## disordered RuO2 layer on Ru(0001), with 3.8 OH per nm² (a model of ruthenium's native oxide), reaction O-H* + HfCl4 → O-HfCl3* + HCl at a full inhibitor layer of acetylacetone (enol) (bound by Hacac + OH* → C5H7O2* + H2O; 2.5 per nm²), less one molecule per cell,, 1.57 nm² cell
r²SCAN+rVV10 results
remark: an unconfirmed saddle; one patch of a glass that a learned potential made
Bader partial charge on the reacting O atom in the transition-state structure: -1.12 e
Bader partial charge on the reacting H atom in the transition-state structure: 0.36 e
Bader partial charge on the reacting Hf atom in the transition-state structure: 2.56 e
Bader partial charge on the reacting Cl atom in the transition-state structure: -0.27 e

## gas-phase reaction Ir(hfac)(CO)2 → Ir(hfac)(CO) + CO, hfac: hexafluoroacetylacetonate
ωB97M(2)//PBE0-D3(BJ) results
remark: not checked against measurements
heat of reaction, ΔH, at 298 K: 293.8 kJ mol⁻¹

## gold cluster (n = 6) on a graphene support, lowest-lying isomer found, unreacted with the support
rev-vdW-DF2 results
remark: the same calculation in r2SCAN+rVV10 missed its lab check
−E_form per atom of the adsorbed cluster, relative to isolated adatoms (positive = stable): 1.74 eV
formation energy per atom relative to the bulk metal: 1.25 eV
Eb = (E_slab + n E_atom − E_cluster/slab)/n: 2.12 eV
splitting energy into 4-atom + 2-atom adsorbed clusters: 2.14 eV
splitting energy into 3-atom + 3-atom adsorbed clusters: 3.43 eV

## SiHN(C(CH₃)(NCH₃))(CH₃)* → Me-amd* + SiH* on the Ni/Si-terminated NiSi(111) surface, Me-amd: N,N'-dimethylacetamidinate
rev-vdW-DF2 results
remark: the saddle has no imaginary mode on a rigid slab
N-Si separation at the saddle point for the dissociating bond: 1.99 Å
total net Bader charge of the adsorbed species in the TS geometry: -0.39 e
ΔZPE‡ (forward): 0.00 eV

## Mo(110), with half a layer of O in threefold hollows (2×1), one impact of a neutral 25 eV Ar atom, incident along the normal, aimed at a point 0.1 Å from the highest Mo atom, on a line that passes 1.77 Å from O 1.1 Å above the top and 1.78 Å from O 1.1 Å above the top, slab at 0 K, depths below the host's highest atom, negative above it
r²SCAN molecular dynamics results
remark: one trajectory, not a mean
kinetic energy of the substrate at t = 41.1 fs: 12.76 eV
kinetic energy of the substrate at t = 51.9 fs: 8.78 eV
kinetic energy of the substrate at t = 62.2 fs: 7.16 eV
kinetic energy of the substrate at t = 72.6 fs: 8.33 eV
kinetic energy of the substrate at t = 93.2 fs: 5.37 eV
kinetic energy of the substrate at t = 103.5 fs: 5.29 eV

## molecular O₂ at an interstitial site in a-In-Zn-O (In:Zn atomic ratio 5:1), at a site beside a void where it rests at charge 0 as a triplet O2 molecule, with O bonded to In at 2.65 Å, and O bonded to In at 2.54 Å
HSE06 results
remark: a learned potential made the glass; not checked against measurements, and a related check on crystals missed; one site in one model
(0/-2) transition level below the conduction band: 0.21 eV
(0/-1) acceptor level below the conduction band: 0.75 eV
(-1/-2) double acceptor level below the conduction band: -0.34 eV

## ferroelectric Pca2_1 Hf₀.₅Zr₀.₅O₂(111) film sandwiched between W-terminated WN(0001) electrodes under short-circuit conditions, ferroelectric: ordered alloy, 6 cation layers, single domain, electrodes: NiAs-type WN strained to the ferroelectric, interfaces: abrupt, polarization reference: cubic fluorite
r²SCAN+rVV10 results
remark: not checked against measurements
minimum in-plane principal strain applied to the electrode to match the film (positive for tension): -4.6 %
upper principal value of the electrode's lattice-mismatch strain when fitted to the film (positive if stretched): -2.0 %

## quartz (SiO₂) in #154, C-on-Si substitution adjacent to a Sn-on-Si substitution, charge +1, C1 symmetry, local vibrational mode: the highest of 2
RPBE at r²SCAN's lattice results
remark: its lab check passed, but had no case like this
vibrational frequency in the harmonic approximation: 1482 1/cm

## 4H-SiC, N in an interstitial position, net spin moment: 1 μB for charge +2, 0 μB for charge +1
HISS + one-dimensional multiphonon theory with HSE06 coupling results
remark: such values missed their lab check badly, and real capture can be far faster
direct multiphonon-emission cross section for valence-band hole capture at 300 K, q = +1: 4.1e-18 cm²

## otherwise H-covered Si(110), reaction Si2H5* + H* → SiH2* + SiH4(g) (elimination from an adsorbed fragment; the group's SiH3 leaves with the other site's H, and its Si atom bonds to that site) at two bonded surface atoms (Si-Si2H5 and Si-H), 1.25 nm² cell
HSE06-D3(BJ)//r²SCAN+rVV10 with a ωB97M-V cluster correction results
remark: not checked against measurements
E(separated products) − E(initial state): 1.76 eV
reaction energy (to the adsorbed products, before desorption): 1.55 eV
energy change on desorption of the product molecule (adsorbed → gas): 0.21 eV

## gas-phase dissociative ionization e⁻ + ZnMe2(NCMe) → ZnMe(NCMe) + CH3⁺ + 2 e⁻, NCMe: acetonitrile
ωB97M-V//ωB97X-D3(BJ) results
remark: not checked against measurements
thermochemical onset at 0 K: 12.91 eV

## melt-quenched amorphous InGaZnO₄ (quench rate 270 K/ps), Zn atom (bonded to 6 O; to 4 O without the defect; 3.46 Å from the defect) at an O vacancy (charge +2; the missing O was bonded to 1 In, 1 Ga and 2 Zn; nearest metals Ga at 2.2 Å, In at 2.4 Å, Zn at 2.7 Å, Zn at 2.9 Å and Ga at 3.3 Å)
r2SCAN results
remark: not checked against measurements; a learned potential made the glass; without the cell's charged background, about 0.2 eV higher per unit of positive charge; with the core hole its sign may differ
Zn 1s binding energy shift without final-state effects, relative to the Zn average in the defect-free film: -0.21 eV
initial-state ΔBE(Zn 1s) vs. the same atom without the defect: -0.21 eV